Task: estimate the LDA result for lithium iodide (space group Fm-3m, #225).
Answer: top Γ-point phonon frequency ν_max with the long-range dipole-dipole (LO-TO) correction 292 cm-1 and zone-center LO phonon frequency 292 cm-1